DFT results

adsorbate-free Ir(111), band of the rock of CH3 bonded to C (mixed with the twist of CH2 bonded to C and Ir; twist of CH2 bonded to C and Zn; the highest in wavenumber of 3 such; 2 modes per cell) at the reacting site after the step ZnEt2 → ZnEt* + Et*, simulation cell of 1.0 nm²; r2SCAN+rVV10 (remark: not checked against measurements; noisy force constants; the product may have lower forms); per-cell infrared absorption intensity for light polarized normal to the surface 0.0 km/mol